DFT results

We ran r2SCAN+D4 on α-GeSe (space group Pnma) and found that its shear modulus is 20 GPa and its Young's modulus is 47 GPa. We ran r²SCAN on Lu2 Ru1 (space group I4/mcm) and found that its shear modulus is 35 GPa and its Young's modulus is 93 GPa. When fluorite-type BaF2 is calculated with r²SCAN, the shear modulus is 26 GPa and the Young's modulus is 67 GPa. When it is measured, the shear modulus is 25.5 GPa (fluorite, 298 K, Hill average, pulse superposition) and the Young's modulus is 65.8 GPa. When alpha-ThSi2-type LaSi2 is calculated with r²SCAN, the shear modulus is 42 GPa and the Young's modulus is 108 GPa. We ran r2SCAN+rVV10 on Cd1 Ga4 S1 Sb4 (space group R3m) and found that its shear modulus is 31 GPa and its Young's modulus is 78 GPa. When Co3 Ni13 (space group Amm2) is calculated with r²SCAN, the shear modulus is 86 GPa and the Young's modulus is 229 GPa. When Co1 Pd5 (space group C2/m) is calculated with r²SCAN, the shear modulus is 63 GPa and the Young's modulus is 170 GPa. We ran r2SCAN+rVV10 on MgZnSnO4 (space group P4122) and found that its shear modulus is 75 GPa and its Young's modulus is 194 GPa. When LiZnInF6 (space group P321) is calculated with r²SCAN, the shear modulus is 29 GPa and the Young's modulus is 76 GPa. When Ga1 Si1 Te1 (space group R-3m) is calculated with r²SCAN, the shear modulus is 18 GPa and the Young's modulus is 44 GPa. When In3 Ti1 (space group I4/mmm) is calculated with r²SCAN, the shear modulus is 47 GPa and the Young's modulus is 118 GPa. When Ba2 Bi3 (space group Immm) is calculated with r2SCAN+rVV10, the shear modulus is 18 GPa and the Young's modulus is 47 GPa. When NiV2Te2O10 (space group P-1) is calculated with r²SCAN, the shear modulus is 55 GPa and the Young's modulus is 130 GPa. When B6 Fe2 La5 (space group R-3m) is calculated with r2SCAN+rVV10, the shear modulus is 58 GPa and the Young's modulus is 133 GPa. When Bi1 Lu1 O3 (space group R3c) is calculated with r²SCAN, the shear modulus is 31 GPa and the Young's modulus is 79 GPa. We ran r²SCAN on Al5 As1 Ru6 (space group Immm) and found that its shear modulus is 120 GPa and its Young's modulus is 307 GPa. When C6 Ti5 V1 (space group C2/m) is calculated with r²SCAN, the shear modulus is 203 GPa and the Young's modulus is 488 GPa. When η-Mn3N2 (space group I4/mmm) is calculated with r²SCAN, the shear modulus is 93 GPa and the Young's modulus is 229 GPa. When As1 Ge1 Te3 (space group P21/m) is calculated with r2SCAN+rVV10, the shear modulus is 16 GPa and the Young's modulus is 41 GPa. When Be1 Fe2 (space group I4/mcm) is calculated with r²SCAN, the shear modulus is 116 GPa and the Young's modulus is 278 GPa. When Al1 Ba4 Si3 (space group Amm2) is calculated with r²SCAN, the shear modulus is 20 GPa and the Young's modulus is 48 GPa. We ran r2SCAN+rVV10 on Co2 La3 Sn6 Tl1 (space group Cmmm) and found that its shear modulus is 44 GPa and its Young's modulus is 109 GPa. When Co3 Sb8 Th4 (space group P-42m) is calculated with r2SCAN+rVV10, the shear modulus is 51 GPa and the Young's modulus is 130 GPa. We ran r2SCAN+rVV10 on Sb3 Se2 Te2 (space group C2/m) and found that its shear modulus is 11 GPa and its Young's modulus is 31 GPa. When Ag2 Cd1 S1 Sn1 Te3 (space group P1) is calculated with r²SCAN, the shear modulus is 13 GPa and the Young's modulus is 37 GPa. We ran r2SCAN+U on Ga1 O8 V3 (space group Cm) and found that its shear modulus is 62 GPa and its Young's modulus is 164 GPa. When Dy5 Mg2 (space group I4/mmm) is calculated with GGA-PBEsol, the shear modulus is 26 GPa and the Young's modulus is 64 GPa. When Ag2 Ga1 Te3 (space group Imm2) is calculated with r2SCAN+rVV10, the shear modulus is 9 GPa and the Young's modulus is 24 GPa. When Bi1 Co1 O6 Te1 (space group P-31c) is calculated with r2SCAN+U, the shear modulus is 76 GPa and the Young's modulus is 198 GPa. When Ce2 O7 Si2 (space group P21/c) is calculated with r²SCAN, the shear modulus is 35 GPa and the Young's modulus is 92 GPa. When V5InC2 (space group Immm) is calculated with r²SCAN, the shear modulus is 104 GPa and the Young's modulus is 267 GPa. When Ta5 W4 (space group I4/mmm) is calculated with r²SCAN, the shear modulus is 65 GPa and the Young's modulus is 180 GPa.